Simulation summary

We ran r2SCAN with spin–orbit coupling on Rb2YbI4 (space group I4/mmm) and found that its VB spin splitting is 0.00 meV, its valence-band linear Rashba/Dresselhaus spin-splitting coefficient is 0.00 eV Å, its conduction-band spin splitting Δ_c is 0.00 meV and its conduction-band spin-splitting coefficient α is 0.00 eV Å.
We ran r2SCAN shifted to the HSE06 gap with spin–orbit coupling on PbBiInCl6 (space group P-31c) and found that its ordinary refractive index at 589 nm is 2.33 and its n (E ∥ c, λ = 589 nm) is 2.36.
We ran r2SCAN+rVV10 on GdOAt (space group P4/nmm) and found that its spacing between the uppermost valence band and the next one of like spin is 0.06 eV.
When CdK4AsP (space group R3m) is calculated with r2SCAN+rVV10 shifted to the HSE06 gap, the RI (long-wavelength limit) is 2.30, the electronic part of the relative permittivity (ε_el) is 5.27, the RI at 589 nm is 2.86, the birefringence Δn at long wavelengths is 0.590, the Δn at 589 nm is 0.990 and the photon energy hν at the 1 per micron onset of direct absorption is 2.06 eV.
We ran DFT (r2SCAN) on Pt5Pd2V (space group Pbam) and found that its modulus of the palladium nuclear quadrupole coupling e²Qq/h is 41.3 MHz and its Pd NQR frequency ν_NQR (highest line) is 12.4 MHz.
We ran DFT (r2SCAN) on AgTi5Sb3 (space group P63/mcm) and found that its cell volume per atom is 18.3 Å³ per atom.
We ran DFT (r2SCAN) on Ni2Mg3Ge2 (space group Pbcm) and found that its density of states at the Fermi energy is 0.28 per eV per atom.
When Sc3Cu3Sb4 (space group I-43d) is calculated with DFT (r2SCAN), the cell volume per atom is 20.0 Å³ per atom.
When C6H8AgN3O2 (space group P21) is calculated with r2SCAN+rVV10, the shear modulus G is 8.7 GPa, the Young's modulus is 23.5 GPa, the Poisson coefficient is 0.34, the ρ_calc is 2.38 g/cm^3, the bulk modulus is 18.8 GPa and the universal anisotropy factor A_U is 10.
When In6Ni4La (space group I-42m) is calculated with DFT (r2SCAN), the mean imaginary part of the interband dielectric function from 800 to 2500 nm is 33.
We ran GW (G0W0 from r2SCAN) on Ca(H2PO4)2·H2O (space group P-1) and found that its computed minimum direct band gap is 9.39 eV, its renormalisation factor Z at the valence-band maximum is 0.82 and its quasiparticle weight at the conduction band minimum is 0.88.
We ran DFT (r2SCAN) on Ni8Co (space group I4/mmm) and found that its zz component of the Co electric-field-gradient tensor in its principal axis system is -3.04 ×10²¹ V/m², its asymmetry parameter of the electric field gradient at Co is 0.00, its modulus of the cobalt nuclear quadrupole coupling e²Qq/h is 30.8 MHz and its Co NQR frequency ν_NQR (highest line) is 6.61 MHz.